compound  case  theory  remark  energy required to break up into separate 4- and 2-atom clusters on the surface [eV]
a 6-atom Mn cluster on β-Si3N4(10-10) with 4.5 NH2 and 4.5 NH per nm²  lowest form found, unreacted with the surface  HSE06+D3(BJ)//r²SCAN+rVV10  the same calculation in r2SCAN+rVV10 missed its lab check; includes a change of depth between the clusters; its magnetic state differs between methods  1.93